First-principles data

- Br₂HY (R3m), neutral H self-interstitial, relative to the pure elements, supercell of 28 atoms: PET-OMat-S+D3(BJ) (machine-learned potential) defect formation enthalpy ΔHf 1.52 eV
- TaWMo2Se8 (Cm), neutral Mo interstitial, 24-atom cell: optB88-vdW (remark: doubtful: the cells may differ in a second way, such as a distortion that only some of them made, so their differences needn't come from the stated change) density of states N(E) averaged over approximately EF ± 0.4 eV 0.258 states/eV per atom
- Cu₂GeSb₂SiZr₂ (P4̄m2), neutral Zr-on-Ge antisite defect, relative to the pure elements, supercell of 32 atoms: r2SCAN+D3(BJ) (remark: doubtful: it includes the strain energy of another functional's geometry) defect formation enthalpy ΔHf 2.10 eV
- Al₂CaSi₂ (P6₃/mmc), substitutional As impurity at the Si site, 1 in every 12 substituted: r2SCAN+SOC density of states N(E) averaged over approximately EF ± 0.4 eV 0.143 states/eV per atom
- cubic aluminum nitride (F4̄3m), substitutional Co impurity at the Al site, x_Co = 6.25%: PBEsol total spin moment per cell 4 μB, largest on-site spin moment 2.614 μB
- Ga₂TiZr₂ (P4/mbm): r2SCAN aggregate shear-wave velocity VS 3.528 km s⁻¹, θD from the mean sound velocity 435.9 K
- Ca₁₁Sr (P4/mmm), neutral vacant Ca site (site 3 of 5), 24-atom supercell, Sr-rich conditions: LDA (remark: doubtful: it includes the strain energy of another functional's geometry) defect formation enthalpy ΔHf 1.80 eV
- Br₆Ca₂Hg (C2/m): rVV10 (remark: without LO-TO splitting) top zone-centre optical mode 228 cm-1
- Pd₂Se₃ (Cmcm): rVV10 volume 23.5 Å³/atom
- hexagonal H₃LaO₃, (0001) surface, t_film = 3.8 Å: PBEsol surface energy γ 0.44 J m⁻²
- AgCaGe₂, (010)-oriented slab, ~8 Å thick, indexed on the ordered crystal's axes, outermost Ag replaced by Cd: PBEsol density of states N(E) averaged over approximately EF ± 0.2 eV 0.321 states/eV per atom
- L10 NiPt (P4/mmm), substitutional Si impurity at the Pt site, 1 in every 16 substituted: PBEsol cell length a 2.666 angstrom, c-axis length 3.577 angstrom, mean dopant-site bond length (CN = 12) 2.568 angstrom, change in cell volume per atom -1.040 %
- Nb5Si4 (P63/mcm), neutral B interstitial, 36-atom cell: PBEsol density of states N(E) averaged over approximately EF ± 0.4 eV 0.557 states/eV per atom
- AlGa₂Sb₃ (Cmc2₁), (100) surface, t_film = 6.5 Å: HSEsol calculated VBM–CBM gap 1.15 eV
- CoGe₄Ir₂ (C2/m): HSE06 density of states N(E) averaged over approximately EF ± 0.2 eV 0.321 states/eV per atom
- PtSe₄Ti (C2/m), nanosheet, number of layers: 3: HSE12 (remark: doubtful: this k-mesh is coarse for a metal) ionization potential 5.89 eV
- CsBi2F7, (100) film, about 7 Å thick (on the ordered crystal's own axes), with Br for the outermost F: HSE06 electron affinity (EA) 3.43 eV
- Cl₆LiTiTl₂ (P3̄m1), (101̄0) surface, t_film = 11.9 Å: MS-PBEl (remark: doubtful: it includes the strain energy of another functional's geometry) surface energy γ 0.03 J m⁻²
- Pb₆S₂Se₃Te (Pm), substitutional Ge impurity at the Pb site (site 5 of 6), 1 in every 12 substituted: r2SCAN cell length a 7.611 angstrom, unit cell dimension b 4.336 angstrom, c-axis length 10.64 angstrom, mean dopant-site bond length (CN = 6) 2.982 angstrom, change in cell volume per atom -0.205 %
- beta-B₄FeO₇: HSE06 (remark: doubtful) calculated largest energy gap near the Fermi level 3.876 eV
- Ni₃WZn₂ (P4/mmm), (110) surface, t_film = 11.3 Å: PBEsol density of states N(E) averaged over approximately EF ± 0.2 eV 0.588 states/eV per atom
- Br₁₀Cl₂Cs₃Ir₂Rb (Pmm2): r2SCAN density 4.822 g/cm³, mean nearest-neighbour distance 2.736 angstrom, cell length a 7.518 angstrom, unit cell dimension b 7.543 angstrom, c-axis length 10.56 angstrom, average distance d_avg from Cs to the 12 nearest atoms 3.771 angstrom
- AgPbS₄SnY (P2/m): DD-RSH-CAM calculated VBM–CBM gap 1.21 eV
- SrAu2SiSe4 (I222), (100) surface, 16.4 Å film: r2SCAN+D4 electron affinity (EA) 3.83 eV